Compound & Space group & Functional & Result \\
\hline
BiWSbO6 & C2 & r²SCAN & second-order elastic constant C46 -5.1 GPa \\
Na4SnO3 & Cc & r²SCAN & second-order elastic constant C46 -0.3 GPa \\
Rb6Si10O23 & Amm2 & r²SCAN & second-order elastic constant C44 23.0 GPa; second-order elastic constant C55 29.5 GPa; second-order elastic constant C66 26.0 GPa \\
MnGaTaO6 & P42nm & r2SCAN+U and HSE06 & second-order elastic constant C11 308 GPa; second-order elastic constant C12 205 GPa; second-order elastic constant C13 160 GPa; second-order elastic constant C33 481 GPa; second-order elastic constant C44 126 GPa; second-order elastic constant C66 218 GPa \\